crystal  symmetry  system  functional  distance from the Al atom to its nearest neighbour, O (charge +3) [Å]
α-Ga2O3  R-3c  interstitial Al  HSE06  1.89